DFT results

| Formula | Symmetry | System | Method | Remark | Result |
|---|---|---|---|---|---|
| monoclinic HfO2 | - | Nb substituting for Hf adjacent to Zr substituting for Hf, charge 0, spin 1/2, about C1 symmetry, nucleus: Nb with 7 O at 2.00 to 2.26 Å, part of the defect and with the most spin | HSE06 | transition-metal guests' couplings missed their lab check; the orbital term is left out, and may be large | anisotropic hyperfine constant b of ⁹³Nb (A∥ = a + 2b) 108 MHz |
| sixfold-coordinated site on ScF3(100) | - | reaction Sc* + 3 F* + TMEDA(g) → Sc vacancy + ScF3(TMEDA)(g) (TMEDA = tetramethylethylenediamine) at a top Sc atom (originally bonded to 6 F), 1.62 nm² surface cell | rev-vdW-DF2//r2SCAN+rVV10 | not checked against measurements; includes a rearrangement of the surface; the vacancy's form may be peculiar to r2SCAN+rVV10 | net reaction energy per atom removed 2.18 eV |
| freestanding GaN thin film with (110) surfaces and 10 cation layers derived from the Fm-3m rocksalt structure | - | 3 adsorbed H2O per face in a 2×2 cell (50 Å²) | r2SCAN on r2SCAN+rVV10 geometries | not checked against measurements | E_parent − E_wurtzite, wurtzite being P63mc 929.5 meV per cation |
| (111) surface of germanium with one H atop every top-layer Ge atom | - | etch step (*Ge)GeCl3 + Cl(g) → *Ge• + GeCl4(g) (Cl• breaking the last Ge-Ge back bond; once the site has reacted with 2 HCl), 1.25 nm² surface cell | RPBE//r2SCAN+rVV10 | r2SCAN+rVV10 missed its lab check on barriers; a barrierless path may exist; its electronic state is in doubt; semilocal DFT tends to lower or remove radicals' barriers | reverse reaction barrier with the products still adsorbed 2.62 eV; maximum energy climb along the path through desorption, from any state to a later one 0.26 eV |
| monoclinic Ga2O3 | - | Ge substituting for Ga adjacent to Zn substituting for Ga, most stable configuration of each charge state | r²SCAN | not checked against measurements | relaxation volume in charge state 0 1.4 Å³; dE_f/dε for biaxial strain in the (001) plane, tension positive, q = 0 -23 meV/%; dE_f/dε (uniaxial stress ∥ [100], tensile ε > 0, q = 0) -8 meV/% |
| Si | - | substitutional Zn adjacent to the Cr interstitial, most stable configuration of each charge state | HSE06 | - | V_rel (q = +1, EF = VBM) 9.8 Å³; ΔV_rel (q = +1, EF = EC) 6.9 Å³; ∂E^f/∂ε_biax, (001) plane, tensile ε > 0, q = +1, EF = VBM -75 meV/%; strain derivative of the defect formation energy for uniaxial stress along [110] (tensile strain positive), charge state +1, EF at the VBM, minimum over defect orientations -65 meV/%; upper limit over orientations of the formation energy vs. tensile strain slope, uniaxial stress along [110], charge +1, Fermi energy at the valence band edge -5 meV/% |
| wurtzite AlN | P63mc | Zr on Al's site, charge -1, 2 unpaired electrons, no free-carrier scattering, 1e20 defects/cm³, averaged over directions | PBEsol (partly with r2SCAN force constants) + T-matrix and Boltzmann transport | the same calculation in r2SCAN missed its lab check on dopants that give free carriers; leaves out scattering by the defect's spin or reorientation; from a small supercell, whose images affect the defect strongly | phonon thermal conductivity at room temperature with the defect's mass mismatch but unchanged force constants 148 W/m·K |
| 2H-WS2 | P63/mmc | Mo on W's site next to interstitial H, 2H polytype, at the measured lattice, charge -1, Cs symmetry, local vibrational mode: the 4th highest of 4, mostly of atoms other than the defect's H, in a phonon gap | r²SCAN | its lab check passed, but had no case like this | Δω_harm (H→D at the defect) -3.3 cm^-1; ν(H)/ν(D) (harmonic, H → D at the defect) 1.014; isotopic shift of the harmonic frequency on replacing ³²S with ³⁴S at one site 1.45 Å from the H atom of the defect -5.4 cm^-1 |
| amorphous mixed oxide of indium, gallium and zinc in the atomic proportions 3:1:1 | - | In atom (neighbours O at 2.04, 2.08, 2.15, 2.32 and 2.37 Å; nearest metal Zn at 3.09 Å; 2.16 Å from the defect) at an O vacancy (charge +2; the missing O was bonded to 4 In; nearest metals In at 2.2 Å, In at 2.4 Å, In at 2.5 Å, In at 2.8 Å and Zn at 3.3 Å) | LAK ΔSCF on r2SCAN geometries | not checked against measurements; a learned potential made the glass; includes a lasting rearrangement of the glass; without the cell's charged background, about 0.2 eV higher per unit of positive charge | In 3d core-level shift (CLS) from the mean In binding energy in the pristine film 0.33 eV |
| fluorinated monoclinic HfO2(-111), with 18.3 F per nm² | - | reaction Hf(hfac)3* + F* → Hf vacancy + HfF(hfac)3(g) at a top Hf atom (originally bonded to 6 F; already out on the surface, 6.3 Å from its lattice site), in a rebuilt form of the surface, 1.31 nm² cell | RPBE//r2SCAN+rVV10 | not checked against measurements; crowded by its periodic images; the surface has many rebuilt forms, and lower ones may exist; the surface is metastable, as it has a lower form | etch product desorption energy -1.53 eV |
| amorphous mixed oxide of indium, gallium and zinc in the atomic proportions 1:4:1 | - | O atom (bonded to 1 In, 2 Ga and 1 Zn at 1.88 to 2.29 Å), quenched sample no. 5, free of defects | r2SCAN with semicore states | such values missed their lab check; a learned potential made the glass | nuclear quadrupole coupling constant C_Q of ¹⁷O -4.15 MHz |
| diffusion of the interstitial H along the coincidence interface of Al-terminated θ-CuAl2(001) with TiN(001) | - | domain-matched at 1:4 surface unit cells, 0° twist, TiN carrying strains of 0.3% and 0.3% | RPBE | the same calculation in r2SCAN missed its lab check; an idealized interface | migration barrier along [010] 0.99 eV; migration barrier along [-100] 0.99 eV; minimum migration barrier over directions, relative to the bulk value 0.87 eV; migration barrier in the easiest direction minus the bulk's, plus the segregation energy 0.52 eV |